## Zr2Se3S [Cm], free-standing 2D crystal, 2 layers
HSE06 hybrid DFT results
calculated electronic band gap: 1.00 eV

## Fe3CoNi8 [P2/m], neutral Ni vacancy defect (VNi) (site 5 of 5), 24-atom cell
DFT-LDA results
density of states N(E) averaged over approximately EF ± 0.4 eV: 0.908 states/eV per atom
degree of spin polarisation around EF: -44.83 %
net spin magnetization integrated over the cell: 28.4 μB
largest single-site spin moment (m_max): 2.682 μB

## HfWO5 [Pmma], neutral W vacancy defect (VW), 28-atom cell
r2SCAN meta-GGA results
net spin magnetization integrated over the cell: 6 μB
largest single-site spin moment (m_max): 0.964 μB

## Ta5NbN6 [P-62m]
rev-vdW-DF2 results
density of states N(E) averaged over approximately EF ± 0.4 eV: 0.113 states/eV per atom